Formula; Symmetry; Case; Method; Remark; Result
Sc₃Mn₂PdGe₃ (010) surface; Amm2; 22.5 Å thick; DFT (PBEsol); not the ground state; calculated energy gap 0.0 eV
Ru3Ge; P63/mmc; -; MS-B86bl; doubtful: the average over energy may be far from the value at the Fermi level itself, and can even change the other way; DOS within ~0.4 eV of EF 1.270 states/eV per atom
CdHg₄Te₅ (010) surface; Imm2; 11.5 Å thick; r2SCAN meta-GGA; -; "mean nearest-neighbor separation 2.798 angstrom; extent of the slab's atomic coordinates along the surface normal 9.705 angstrom; minimum atomic pair distance r_min 2.777 angstrom"
LiO (001) surface; Pnma; 9.2 Å thick; HISS; -; electron affinity (EA) 0.9 eV
Hf₂TiPt₂NiAl₃; Amm2; -; HSE06 hybrid DFT; -; volume 16 Å3/atom
ZrRh5Si; P4/mmm; neutral Rh-on-Si antisite, 28-atom cell; HSE12; -; DOS within ~0.4 eV of EF 0.572 states/eV per atom
YZn₂Ga₂ (100) surface; I4/mmm; 12.1 Å thick; r2SCAN+D3(BJ)-ATM; doubtful: the cells may differ in a second way, such as a distortion that only some of them made, so their differences needn't come from the stated change; γ_surf 1.3 J/m^2
AgAs₂ (001) surface; P2₁/c; 11.6 Å thick; sX-LDA; -; ionization potential 5.2 eV
SrAg₂GeS₄ (001) surface; I222; 3.8 Å thick; DFT (PBEsol); -; γ_surf 0.4 J/m^2
RbFeS₂; Immm; Ni-on-Fe substitution (Ni_{Fe}), 1 in every 8 substituted; r2SCAN meta-GGA; -; ΔE_sub 1.2 eV
KPtO6I; P312; S substituting for O, 1 in 18; r2SCANh; -; "calculated largest gap near EF 2.796 eV; calculated E_LUMO − E_HOMO 2.796 eV"
Na₃LaCl₆; R-3; -; SevenNet-0+D3(BJ) (machine-learned potential); -; "C44 10.73 GPa; νH 0.315; longitudinal sound speed in the polycrystalline material 3.580 km/s; transverse elastic wave velocity in the polycrystal 1.860 km/s; Debye temperature (elastic) 204.8 K"